We ran r2SCAN on the (001) surface of CoPt2 (Cmcm) (7.6 Å film) (remark: doubtful: it includes the strain energy of another functional's geometry) and found that its surface energy σ is 2.13 J/m².

We ran SCAN+rVV10 on BaSrIn2P2 (Imma) and found that its D(E) averaged from about 0.4 eV below to about 0.4 eV above E_F is 0.282 states/eV per atom.

We ran r2SCAN on the (101) face of Co2Ni (I4_1/amd) (10.3-Å-thick slab) and found that its surface energy σ is 2.70 J/m².

We ran HSE06 on the (10-11) face of MgZrO3 (R-3) (8.8-Å-thick slab) and found that its avg. NN distance r_NN is 1.963 angstrom, its z_max − z_min of the slab's atomic positions is 8.097 angstrom and its minimum nearest-neighbour distance is 1.875 angstrom.

We ran PBEsol on a (100) film of VZnGa2 (about 9 Å thick, with Ti for the outermost V) (remark: doubtful) and found that its largest atomic spin magnetic moment is 0.552 Bohr magnetons.

We ran HSE06 on the (101) face of Mg4IrCu (P4/mmm) (9.1-Å-thick slab) and found that its calculated band gap is 0.00 eV.

We ran LDA on the (100) surface of Ba2IrO4 (I4/mmm) (6.0 Å film) and found that its vacuum work function is 3.05 eV.

We ran HSE06 on the (001) face of V2TiO5 (Cmcm) (14.6-Å-thick slab) (remark: doubtful: the result may have an error that comes from the set-up or the analysis) and found that its largest atomic spin magnetic moment is 1.634 Bohr magnetons.

When a nitrogen dopant on an oxygen site (next to 4 Lu) in Lu2Ir2O7 pyrochlore (1-in-28 replacement) is calculated with MACE-MPA-0 (machine-learned potential), the substitution energy E_sub is 4.82 eV.

We ran BEEF-vdW on the (11-20) face of BaIr (P6_3/mmc) (7.9-Å-thick slab) (remark: doubtful: it includes the strain energy of another functional's geometry) and found that its surface energy σ is 0.82 J/m².

When the (100) surface of LiFeO3 (Pnna) (9.5 Å film) is calculated with r2SCAN (remark: not the ground state), the E_vac − E_CBM is 6.84 eV.

We ran r2SCAN on a zirconium dopant on a titanium site in Ti2FePt (P4/mmm) (1-in-16 replacement) and found that its substitution energy E_sub is 0.37 eV.

When a bismuth dopant on a tin site in Cu7Sn (Fm-3m) (1-in-4 replacement) is calculated with HSE06 (remark: doubtful: it includes the strain energy of another functional's geometry), the substitution energy E_sub is 1.06 eV.

When the (10-10) surface of Ge5Si (P-62m) (11.9 Å film, hydrogen-capped) is calculated with HSE06, the ionization potential (IP) is 4.69 eV.

We ran r2SCAN on a neutral hafnium-on-manganese antisite defect in MgMnHfSe4 (Imma) (28-atom host supercell) and found that its D(E) averaged from about 0.4 eV below to about 0.4 eV above E_F is 0.278 states/eV per atom, its spin polarization around the Fermi energy is -4.01 %, its net magnetic moment of the simulation cell (spin only) is 5.032 Bohr magnetons and its largest atomic spin magnetic moment is 4.360 Bohr magnetons.

We ran r2SCAN on the (001) surface of RuCuO4 (P21/c) (10.3 Å film) and found that its D(E) averaged from about 0.2 eV below to about 0.2 eV above E_F is 0.575 states/eV per atom.

When RhCo3Ni2Al6 (C2/m) is calculated with PBEsol, the lattice constant a is 8.146 angstrom, the cell length b is 5.702 angstrom, the unit-cell parameter c is 6.417 angstrom, the ρ_calc is 6.554 g/cm3, the avg. NN distance r_NN is 2.463 angstrom and the cell angle beta (conventional cell) is 108.1 °.

We ran PBEsol on the (110) surface of SrCaAg2 (P4/mmm) (8.0 Å film) and found that its surface energy σ is 0.63 J/m².

When Hg substituting for Ga in CdGaNO (Pca21) (1 in 8) is calculated with SevenNet-0 (machine-learned potential), the substitution energy E_sub is 4.41 eV.

When the (110) surface of MoNiCu2 (P4mm) (5.5 Å film) is calculated with r2SCAN, the surface energy σ is 2.40 J/m².

We ran HSEsol on the (010) face of Ta4W3 (Cm) (6.4-Å-thick slab) and found that its calculated band gap is 0.00 eV.

When a zinc dopant on an aluminum site (8-fold site) in MnFe4Al3 (P4/mmm) (1-in-12 replacement) is calculated with MACE-MPA-0 (machine-learned potential), the substitution energy E_sub is 1.22 eV.

We ran sX-LDA on the (110) surface of NaCaP (F-43m) (9.5 Å film) and found that its calculated band gap is 1.39 eV.

When a bromine dopant on a sulfur site (next to 4 Mg) in Mg3Cd3S2Se4 (P3m1) (1-in-8 replacement) is calculated with r2SCAN (remark: doubtful), the substitution energy E_sub is 1.69 eV.

We ran HSE12 on a nanosheet of Sb2SeTe2 (P2/m) (2-layer) and found that its ionization potential (IP) is 5.26 eV.

When a neutral missing lanthanum atom (8-fold site) in La5SnGe2 (Fmmm) (relative to the pure elements, supercell of 32 atoms) is calculated with r2SCAN, the ΔE_f is 1.64 eV.

When TaVCrCo (I4/mmm) is calculated with r2SCAN (remark: doubtful), the D(E) averaged from about 0.4 eV below to about 0.4 eV above E_F is 0.633 states/eV per atom, the spin polarization around the Fermi energy is 67.64 %, the largest atomic spin magnetic moment is 1.386 Bohr magnetons and the excess enthalpy over a mechanical mixture of P4/mmm Ta2CrCo and P4/mmm V2CrCo is -13.29 meV per atom.

We ran r2SCAN+SOC on Ag2Zn3Ga2 (C2/m) and found that its D(E) averaged from about 0.2 eV below to about 0.2 eV above E_F is 0.276 states/eV per atom.

When a neutral Rh-on-Zn antisite (next to 4 Rh and 8 Zn) in RhCu2Zn5 (C2/m) (32-atom cell) is calculated with r2SCAN+D3(BJ)+SOC, the D(E) averaged from about 0.4 eV below to about 0.4 eV above E_F is 0.273 states/eV per atom.

We ran BLYP on a zinc dopant on a germanium site in Sr2NiGe (R3m) (1-in-7 replacement) (remark: doubtful: it includes the strain energy of another functional's geometry) and found that its substitution energy E_sub is 0.75 eV.

When SrCa2O3 (P-3m1) is calculated with PBEsol, the volume per atom is 14.7 A^3/atom.

We ran HSE06 on the (010) face of LaY2ScO6 (Cm) (7.4-Å-thick slab) and found that its calculated band gap is 4.12 eV.